r2SCAN meta-GGA run on Ta diffusion along the Σ13 (31-40)[0001] symmetric tilt grain boundary in hcp Ru (remark: this method missed its lab check) finished: activation enthalpy of diffusion in the [0001] direction, including any defect formation enthalpy = 3.21 eV, activation enthalpy of diffusion in the [5-720] direction, including any defect formation enthalpy = 3.54 eV
RPBE run on Cu diffusion along the fcc Rh Σ3[1-10](112) STGB (remark: the same calculation in r2SCAN missed its lab check) finished: activation enthalpy of diffusion in the [1-10] direction, including any defect formation enthalpy = 2.23 eV, activation enthalpy of diffusion in the [11-1] direction, including any defect formation enthalpy = 2.30 eV, minimum activation energy over directions, referenced to bulk diffusion = -0.98 eV, activation energy in the easiest direction minus the bulk value, plus the segregation energy = -1.10 eV